At the PBEsol level, Nb1 Pt3 (Pm-3m) (biaxial ε∥ = +1%, (001) plane) shows an electronic density of states near the Fermi level (within about 0.2 eV) of 1.351 states/eV per atom, an avg. Fermi velocity vF of 2.374 10⁵ m/s, an E_strained − E_unstrained of 3.085 meV per atom and an average in-plane stress (σxx + σyy)/2 (tensile > 0) of 3.143 GPa.

At the HSE06 level, Pb2NH (P-3m1) shows an electronic density of states near the Fermi level (within about 0.2 eV) of 0.175 states/eV per atom and an avg. Fermi velocity vF of 6.753 10⁵ m/s.

According to HSE06, Al1 Ca2 Sr1 (P4/mmm) has an electronic density of states near the Fermi level (within about 0.2 eV) of 0.801 states/eV per atom, an avg. Fermi velocity vF of 4.508 10⁵ m/s, a VRH shear modulus G of 14.44 GPa, a polycrystalline Young's modulus (Hill) of 35.16 GPa, a single-crystal elastic constant C11 of 41.23 GPa and a single-crystal elastic constant C12 of 5.80 GPa.

At the MS-B86bl level, scandium monosulphide (P63/mmc) shows an electronic density of states near the Fermi level (within about 0.2 eV) of 0.559 states/eV per atom and an avg. Fermi velocity vF of 4.258 10⁵ m/s.

At the LDA level, Ge1 Nb1 Pd1 (P63mc) shows an electronic density of states near the Fermi level (within about 0.2 eV) of 0.716 states/eV per atom.

At the PBEsol level, In5 N4 P1 (R3m) (under an applied pressure of 20 GPa) shows an electronic density of states near the Fermi level (within about 0.2 eV) of 0.058 states/eV per atom.

At the r2SCAN+D3(BJ) level, Al1 Zr3 (Pmmn) (remark: doubtful: the average over energy may be far from the value at the Fermi level itself, and can even change the other way) shows an electronic density of states near the Fermi level (within about 0.2 eV) of 0.808 states/eV per atom.

According to r2SCAN+rVV10, Al1 Mn2 Pb1 (I4mm) (lattice fixed to that of Mn2AlGe) has an electronic density of states near the Fermi level (within about 0.2 eV) of 0.543 states/eV per atom and an avg. Fermi velocity vF of 2.211 10⁵ m/s.

At the LDA level, C1 Ge2 Si1 (Pmm2) (biaxial ε∥ = +1.5%, (001) plane) shows an electronic density of states near the Fermi level (within about 0.2 eV) of 0.220 states/eV per atom and an avg. Fermi velocity vF of 8.764 10⁵ m/s.

According to HSE06, Ti2CGe MAX phase (P63/mmc) (+1.5% biaxial strain in the (10-10) plane) has an electronic density of states near the Fermi level (within about 0.2 eV) of 0.302 states/eV per atom, an E_strained − E_unstrained of 7.148 meV per atom and an average in-plane stress (σxx + σyy)/2 (tensile > 0) of 5.650 GPa.

According to r2SCAN+SOC, delafossite PdCoO2 (R-3m) has an electronic density of states near the Fermi level (within about 0.2 eV) of 0.123 states/eV per atom.

According to PBEsol+SOC, Dy1 K1 Te2 (R-3m) has an electronic density of states near the Fermi level (within about 0.2 eV) of 1.713 states/eV per atom, a highest spin magnetic moment among all atomic sites of 4.580 μ_B and a maximum on-site orbital magnetic moment (absolute value) of 2.662 μ_B.

According to HSE03, Ga1 In3 Mg4 (P4/mmm) has an electronic density of states near the Fermi level (within about 0.2 eV) of 0.376 states/eV per atom.

At the LDA level, Cu1 Pt1 Ti1 (P63/mmc) shows an electronic density of states near the Fermi level (within about 0.2 eV) of 0.729 states/eV per atom.

At the r2SCAN+rVV10+SOC level, Ta3 Tl1 (P4/mmm) (under an applied pressure of 3 GPa) shows an electronic density of states near the Fermi level (within about 0.2 eV) of 0.493 states/eV per atom and an avg. Fermi velocity vF of 3.767 10⁵ m/s.

At the LDA level, Cu2 Hg1 Se1 Sn1 Te3 (Cm) shows an electronic density of states near the Fermi level (within about 0.2 eV) of 0.092 states/eV per atom.

At the r2SCAN+rVV10 level, As1 Ba1 Fe2 P1 (I4mm) (uniaxially strained by +0.75% along [100]) shows an electronic density of states near the Fermi level (within about 0.2 eV) of 0.548 states/eV per atom, an E_strained − E_unstrained of 0.457 meV per atom and a uniaxial tensile stress (negative in compression) of 1.081 GPa.

At the PBEsol level, Al2 Ga2 N3 Sb1 (Cmm2) shows an electronic density of states near the Fermi level (within about 0.2 eV) of 0.325 states/eV per atom.

At the r²SCAN level, Au1 Cd1 Ni1 Sr1 (R3m) shows an electronic density of states near the Fermi level (within about 0.2 eV) of 0.457 states/eV per atom and an avg. Fermi velocity vF of 5.590 10⁵ m/s.

According to HSE06, Al1 Si3 W2 (P4mm) has an electronic density of states near the Fermi level (within about 0.2 eV) of 0.276 states/eV per atom.

According to HSE12, Au4 Ca1 Pd2 (I4/mmm) has an electronic density of states near the Fermi level (within about 0.2 eV) of 0.231 states/eV per atom.

At the PBEsol level, Ag1 Au4 Zr1 (F-43m) shows an electronic density of states near the Fermi level (within about 0.2 eV) of 0.578 states/eV per atom, a VRH shear modulus G of 47.22 GPa, a polycrystalline Young's modulus (Hill) of 128.9 GPa, a single-crystal elastic constant C11 of 202.5 GPa, a single-crystal elastic constant C12 of 137.6 GPa and a single-crystal elastic constant C44 of 60.70 GPa.

At the PBEsol level, Hf1 Mo1 Ta1 W1 (P4mm) (lattice fixed to that of TaNbWMo) shows an electronic density of states near the Fermi level (within about 0.2 eV) of 1.080 states/eV per atom, an avg. Fermi velocity vF of 5.239 10⁵ m/s, a direction-averaged ωp of 8.006 eV, an unscreened plasma energy in the basal plane of 7.988 eV, a free-carrier plasma energy in the c direction of 8.042 eV and a direction-averaged resistivity scaling figure of merit (ρ0λ) of 5.064 10⁻¹⁶ Ω m².

At the LDA level, C4 Mo1 Si2 V1 (P3m1) (lattice fixed to that of WMoSi2C4) shows an electronic density of states near the Fermi level (within about 0.2 eV) of 0.391 states/eV per atom.

According to LDA, Cu1 Ge1 Rh2 (Fm-3m) has an electronic density of states near the Fermi level (within about 0.2 eV) of 0.376 states/eV per atom and an avg. Fermi velocity vF of 5.316 10⁵ m/s.

At the TM level, As1 Mg1 Ru1 (P-62m) shows an electronic density of states near the Fermi level (within about 0.2 eV) of 0.350 states/eV per atom.

According to WC, Fe1 Ir2 Rh1 (I-4m2) (under an applied pressure of 4 GPa) has an electronic density of states near the Fermi level (within about 0.2 eV) of 1.069 states/eV per atom, an avg. Fermi velocity vF of 3.530 10⁵ m/s, a spin polarization P close to the Fermi level of 5.24 % and a highest spin magnetic moment among all atomic sites of 2.574 μ_B.

At the MS-B86bl level, Ru2 V1 Zn1 (P4/mmm) (ε = -1.5% along [110], all other strain components zero) shows an electronic density of states near the Fermi level (within about 0.2 eV) of 0.654 states/eV per atom, an avg. Fermi velocity vF of 3.640 10⁵ m/s, an E_strained − E_unstrained of 4.506 meV per atom and a uniaxial tensile stress (negative in compression) of -6.747 GPa.

At the HSE12s+SOC level, Al1 Ru1 Y1 (P-6m2) shows an electronic density of states near the Fermi level (within about 0.2 eV) of 0.523 states/eV per atom and an avg. Fermi velocity vF of 5.774 10⁵ m/s.

At the OFR2 level, Ag3 Bi1 In1 Sn1 (R3) (remark: doubtful) shows an electronic density of states near the Fermi level (within about 0.2 eV) of 0.299 states/eV per atom.

According to PBEsol, Bi2 La1 Y1 (R-3m) (biaxial ε∥ = +0.5%, (10-10) plane) has an electronic density of states near the Fermi level (within about 0.2 eV) of 0.163 states/eV per atom, an avg. Fermi velocity vF of 6.000 10⁵ m/s, an E_strained − E_unstrained of 0.421 meV per atom and an average in-plane stress (σxx + σyy)/2 (tensile > 0) of 0.417 GPa.

At the LDA level, HfPd6Cd (P4/mmm) shows an electronic density of states near the Fermi level (within about 0.2 eV) of 0.690 states/eV per atom.